First-principles data

HSE06 run on gallium nitride, complex formed by a substitutional F impurity at the N site and a substitutional P impurity at the N site, charge +1, spin 1/2, about C1 symmetry, nucleus: Ga with 3 N at 1.91 to 1.94 Å, 2.96 Å from the atom with the most spin (remark: this charge is never the stable one; the isotropic part lacks core polarization) finished: isotropic hf interaction constant a of ⁶⁹Ga = 356 MHz, b(⁶⁹Ga) (axial hf term, A∥ = a + 2b) = 40.1 MHz
PBEsol on HSE06 geometries run on monoclinic gallium oxide, complex formed by a substitutional Be impurity at the Ga site and a substitutional Mg impurity at the Ga site, charge -1, spin 1/2, on the Ga site with 4 O at a mean 1.84 Å and the Ga site with 6 O at a mean 2.00 Å, about C1 symmetry, nucleus: Ga with 4 O at 1.81 to 1.91 Å, 1.91 Å from the atom with the most spin (remark: the isotropic part lacks core polarization) finished: isotropic hf interaction constant a of ⁶⁹Ga = -69.0 MHz, b(⁶⁹Ga) (axial hf term, A∥ = a + 2b) = -1.25 MHz
r2SCAN on HSE06 geometries run on zinc-blende GaP [F-43m], Os on Ga's site, charge 0, spin 1/2, about C3v symmetry, nucleus: Ga with 4 P at 2.36 Å, 7.78 Å from the atom with the most spin, mean of 3 alike (remark: the isotropic part lacks core polarization; in a test radical the isotropic part was over 25% off the all-electron value) finished: isotropic hf interaction constant a of ⁶⁹Ga = 23.5 MHz, b(⁶⁹Ga) (axial hf term, A∥ = a + 2b) = 1.10 MHz
r2SCAN on HSE06 geometries run on gallium arsenide, complex formed by a substitutional Be impurity at the Ga site and an As vacancy, charge -1, spin 1/2, about Cs symmetry, nucleus: Ga with 4 As at 2.45 to 2.46 Å, 4.14 Å from the atom with the most spin (remark: this charge is never the stable one; the isotropic part lacks core polarization; in a test radical the isotropic part was over 25% off the all-electron value) finished: isotropic hf interaction constant a of ⁶⁹Ga = 126 MHz, b(⁶⁹Ga) (axial hf term, A∥ = a + 2b) = 6.01 MHz